First-principles data

Compound & System & Theory & Remark & Quadrupole coupling C_Q of ¹⁷O [MHz] \\
\hline
amorphous InGaZnO4 & O atom (bonded to 2 In and 2 Zn; 2.60 Å from the defect) at an O vacancy holding one H (charge -1; as H on metal; the missing O was bonded to 3 In and 1 Zn; nearest metals Zn at 1.6 Å, In at 2.0 Å, In at 2.3 Å, In at 2.5 Å and Ga at 3.6 Å) & HSE06 on r²SCAN geometries & such values missed their lab check; a learned potential made the glass; metals trap two of the electrons, and in HSE06 such forms are almost never as stable as charge +1 & -2.33 \\